DFT results

Task: estimate the DFT-LDA result for Zn2AsBr (No. 156) ((11-20) biaxial strain, ε = +1.5%).
Answer: out-of-plane strain ε⊥ for the (11-20) orientation -1.215 %

Task: estimate the DFT (PBE) result for SrHfMoO6 (F-43m) (remark: without LO-TO splitting).
Answer: ω_max(Γ) 895 cm^-1